Calculated properties

Task: estimate the r2SCAN meta-GGA result for a Si dangling bond (backed by three Si, a centre of the Pb family) near the interface of SiO₂/Si(110) (0.7 Å into the Si from interface 2, total charge 0, reaction: Si• + HF → Si-F + H) (remark: one path at one site in one model; the released atom ends up bonded, not free; an end point may not be fully relaxed; the path dips below its start; not checked against measurements).
Answer: initial-state energy relative to the isolated neutral dangling bond and gas-phase HF 0.27 eV

Q: What does LC-ωPBE give for a Si dangling bond (backed by two Si and one Ge, a model of the Pb1 centre) near the interface of SiO₂ on pseudomorphic Si₀.₇₅Ge₀.₂₅(001) with the in-plane lattice constant of Si (1.0 Å into the Si0.75Ge0.25 from interface 1, total charge 0, reaction: Si• + HF → Si-F + H) (remark: one path at one site in one model; an end point may not be fully relaxed; the path dips below its start; not checked against measurements)?
A: The initial-state energy relative to the isolated neutral dangling bond and gas-phase HF is -0.08 eV.